Formula & Space group & Case & Functional & Result \\
\hline
Co₃Si₄ (cobalt silicide) & C2/m, #12 & (20-1) slab, terminated by Si over Si and Co & DFT (r2SCAN) & moment within spheres of topmost atoms (Co) 1.32 μB \\
rhombohedral LaFeO₃(11-20) surface & R-3c, #167 & terminated by 2 O over O & r2SCAN+U & moment within spheres of topmost atoms (Fe) 3.78 μB \\
α-CoSn₃(110) surface & - & terminated by Sn over Sn and Co & DFT (r2SCAN) & moment within spheres of topmost atoms (Co) 1.31 μB \\
EuNiGe₂ (europium nickel germanide) & Cmcm, #63 & (001) slab, terminated by EuNiGe₂ over EuNiGe₂ & DFT (r2SCAN) & moment within spheres of topmost atoms (Eu) 6.82 μB \\
Np₂Se₅ (neptunium selenide) & P4₂/nmc, #137 & (001) slab, terminated by 2 Se over Np & DFT (r2SCAN) & moment within spheres of topmost atoms (Np) 3.57 μB \\
YbCoC2 & Amm2 & (100) surface, ending in half a plane of Yb over CoC2 & DFT (r2SCAN) & moment within spheres of topmost atoms (Yb) 0.21 μB; moment within spheres of topmost atoms (Co) 0.74 μB \\
TiTa2O6 & P-1 & (010) surface, ending in Ta over Ti2O6 & DFT (r2SCAN) & moment within spheres of topmost atoms (Ti) 0.01 μB \\
TiTe (titanium telluride) & P6₃/mmc, #194 & (10-12) slab, terminated by Te over 2 Ti & DFT (r2SCAN) & moment within spheres of topmost atoms (Ti) 1.27 μB \\
Rb₂MnTe₂ (rubidium manganese telluride) & Ibam, #72 & (010) slab, terminated by Rb over Te & r2SCAN+rVV10 & moment within spheres of topmost atoms (Mn) 4.31 μB \\
M'-type GdTaO₄(11-1) surface & - & terminated by O over 2 O & DFT (r2SCAN) & moment within spheres of topmost atoms (Gd) 6.85 μB \\
HfZr₄TiSi₄ (hafnium zirconium titanium silicide) & P4/m, #83 & (100) slab, terminated by a half-occupied layer of Hf over Si & DFT (r2SCAN) & moment within spheres of topmost atoms (Ti) 0.65 μB \\
FeNiAl₂ intermetallic & P4/mmm, #123 & (001) slab, terminated by a half-occupied layer of Al over FeNi & DFT (r2SCAN) & moment within spheres of topmost atoms (Fe) 2.76 μB \\